TaWN (space group R3m, #160), 1 + 1 superlattice by PET-OMat-S (machine-learned potential) → volume 12.8 Å³/atom
Mg2LiAu (space group R-3m), 4 + 4 superlattice by SevenNet-l3i5 (machine-learned potential) → volume 18.8 Å³/atom